DFT results

r²SCAN predicts that Cs₁₂Rb₃Au₄ intermetallic in Im-3m has a width of the transparency window above the lowest plasmon of 0.00 eV, a width of the hyperbolic energy window of 0.00 eV, a chroma C* of 35, a CIE L* of 49, a red–green coordinate a* of 24 and a b* (yellowness/blueness) of 25.
r²SCAN gives the magnesium zirconium nitride MgZr₄N₅ in I4/m a width of the transparency window above the lowest plasmon of 0.66 eV, a width of the hyperbolic energy window of 0.00 eV, a chroma C* of 50, a CIE L* of 86, a red–green coordinate a* of -8 and a b* (yellowness/blueness) of 50.
r²SCAN predicts that the lanthanum tin telluride La₃SnTe₂ in C2/c has a width of the transparency window above the lowest plasmon of 0.00 eV, a width of the hyperbolic energy window of 0.00 eV, a chroma C* of 6, a CIE L* of 66, a red–green coordinate a* of -1 and a b* (yellowness/blueness) of 5.
r²SCAN predicts that the scandium hafnium nitride ScHf₂N₃ in P-3m1 has a width of the transparency window above the lowest plasmon of 0.18 eV, a width of the hyperbolic energy window of 0.00 eV, a chroma C* of 39, a CIE L* of 95, a red–green coordinate a* of -12 and a b* (yellowness/blueness) of 37.
r²SCAN predicts that the calcium scandium oxide Ca₂ScO₃ in P-3m1 has a width of the transparency window above the lowest plasmon of 3.19 eV, a width of the hyperbolic energy window of 0.60 eV, a chroma C* of 68, a CIE L* of 75, a red–green coordinate a* of 0.00 and a b* (yellowness/blueness) of 68.
r²SCAN predicts that the hafnium nitride HfN in P6₃/mmc has a width of the transparency window above the lowest plasmon of 0.00 eV, a width of the hyperbolic energy window of 0.00 eV, a chroma C* of 8, a CIE L* of 85, a red–green coordinate a* of 0.00 and a b* (yellowness/blueness) of 8.
r²SCAN predicts that the yttrium zirconium nitride YZr₄N₆ in C2/m has a width of the transparency window above the lowest plasmon of 0.65 eV, a width of the hyperbolic energy window of 0.05 eV, a chroma C* of 10, a CIE L* of 59, a red–green coordinate a* of -6 and a b* (yellowness/blueness) of -8.
r²SCAN+rVV10 gives the strontium lanthanum telluride SrLaTe₂ in P-3m1 a width of the transparency window above the lowest plasmon of 0.00 eV, a width of the hyperbolic energy window of 0.26 eV, a chroma C* of 13, a CIE L* of 43, a red–green coordinate a* of 6 and a b* (yellowness/blueness) of -11.
r²SCAN predicts that the calcium titanium oxide CaTi₂O₄ in Cmcm has a width of the transparency window above the lowest plasmon of 2.27 eV, a width of the hyperbolic energy window of 1.20 eV, a chroma C* of 18, a CIE L* of 63, a red–green coordinate a* of 5 and a b* (yellowness/blueness) of 17.
r²SCAN predicts that rock-salt TiN in Fm-3m has a width of the transparency window above the lowest plasmon of 0.00 eV, a width of the hyperbolic energy window of 0.00 eV, a chroma C* of 54, a CIE L* of 87, a red–green coordinate a* of -3 and a b* (yellowness/blueness) of 54.
r²SCAN gives alpha-Sr2CrO4 in I4/mmm a width of the transparency window above the lowest plasmon of 0.26 eV, a chroma C* of 9, a CIE L* of 50, a red–green coordinate a* of -5, a b* (yellowness/blueness) of 8 and a minimum principal-axis plasma energy ħω_p,min of 0.10 eV.
r²SCAN+rVV10 predicts that the rubidium yttrium telluride RbY₃Te₄ in P6₃/mmc has a width of the transparency window above the lowest plasmon of 0.17 eV, a width of the hyperbolic energy window of 0.53 eV, a chroma C* of 19, a CIE L* of 45, a red–green coordinate a* of 2 and a b* (yellowness/blueness) of -19.